First-principles data

We ran LDA on Sn2GeN4 [Imma] and found that its mean atomic volume is 12 Å3/atom.